Calculated properties

Within HSE06 hybrid DFT, ordered CdSn0.5Ge0.5P2 [P1] (remark: doubtful: it includes the strain energy of another functional's geometry) is found to have an energy relative to the I-4 order of 59.68 meV/atom.

Within HSE06 hybrid DFT, CdSnTe4Zn2 [Aem2] (remark: doubtful: it includes the strain energy of another functional's geometry) is found to have an energy relative to the I-4 order of 3.193 meV/atom.

Hg2SiTe4 [P1] was studied in TM (remark: doubtful: it includes the strain energy of another functional's geometry), where its energy relative to the I-4 order equals 55.52 meV/atom.

Within r2SCAN meta-GGA, ordered HgSn0.5Si0.5P2 [Aem2] is found to have an energy relative to the I-4 order of 25.66 meV/atom.

Within r2SCAN meta-GGA, Ag2CuAsSe4 [Ama2] (remark: doubtful: it includes the strain energy of another functional's geometry) is found to have an energy relative to the I-4 order of 68.45 meV/atom.

AgIn2LiTe4 [Fmm2] was studied in DFT-LDA (remark: doubtful: it includes the strain energy of another functional's geometry), where its energy relative to the I-4 order equals 7.798 meV/atom.

Within r2SCAN0, ordered AgCl0.5I0.25Br0.25 [Ama2] (remark: doubtful: it includes the strain energy of another functional's geometry) is found to have an energy relative to the I-4 order of 6.988 meV/atom.

ordered Mg0.5Cd0.5GeAs2 [C2] (ordered, space group C2) was studied in DFT-LDA (remark: doubtful: it includes the strain energy of another functional's geometry), where its energy relative to the I-4 order equals 1.027 meV/atom.

BeHgPbSe4 [Aem2] was studied in r2SCAN meta-GGA, where its energy relative to the I-4 order equals 31.32 meV/atom.

Ag2BGaSe4 [Aem2] was studied in WC (remark: doubtful: it includes the strain energy of another functional's geometry), where its energy relative to the I-4 order equals 35.35 meV/atom.

ScAg2GaS4 [P1] was studied in HSE06 hybrid DFT (remark: doubtful: it includes the strain energy of another functional's geometry), where its energy relative to the I-4 order equals 0.470 meV/atom.

Within r2SCAN meta-GGA, Cu2GeTe4Zn [Fmm2] is found to have an energy relative to the I-4 order of 2.960 meV/atom.

Within HSEsol, AlGaInTe4 [P-42_1m] (ordered, space group P-4, 33% unlike pairs) (remark: doubtful: it includes the strain energy of another functional's geometry) is found to have an energy relative to the I-4 order of 9.217 meV/atom.

Within DFT-LDA, BeCu2Se4Sn [Aem2] (remark: doubtful: it includes the strain energy of another functional's geometry) is found to have an energy relative to the I-4 order of 67.56 meV/atom.

Within DFT-LDA, CuGaHg2Se4 [Ama2] (remark: doubtful: it includes the strain energy of another functional's geometry) is found to have an energy relative to the I-4 order of 10.92 meV/atom.

Within SevenNet-l3i5+D3(BJ) (machine-learned potential), Li2ZnGeS4 [Fmm2] is found to have an energy relative to the I-4 order of 12.86 meV/atom.

Within HSE06 hybrid DFT, Cu2InBSe4 [Aem2] (remark: doubtful: it includes the strain energy of another functional's geometry) is found to have an energy relative to the I-4 order of 36.92 meV/atom.

Within SevenNet-0 (machine-learned potential), AlBCu2S4 [Fmm2] is found to have an energy relative to the I-4 order of 19.27 meV/atom.

CuGaSe4Si [Aem2] was studied in DFT-LDA (remark: doubtful: it includes the strain energy of another functional's geometry), where its energy relative to the I-4 order equals 40.34 meV/atom.

ordered Sn0.25Ge0.5Si0.25C [Aem2] was studied in TM (remark: doubtful: it includes the strain energy of another functional's geometry), where its energy relative to the I-4 order equals 4.945 meV/atom.

ordered Al2SiSe0.5S0.5 [Aem2] was studied in DFT-LDA (remark: doubtful: it includes the strain energy of another functional's geometry), where its energy relative to the I-4 order equals 30.74 meV/atom.

Within r2SCAN meta-GGA, Ag2BeS4Si [C2] (ordered, space group C2) is found to have an energy relative to the I-4 order of 97.03 meV/atom.

Within SOGGA, ZnGa2Po4 [Aem2] (remark: doubtful: it includes the strain energy of another functional's geometry) is found to have an energy relative to the I-4 order of 5.413 meV/atom.

BeP4Si2Zn [Fmm2] was studied in DFT (PBEsol), where its energy relative to the I-4 order equals 15.83 meV/atom.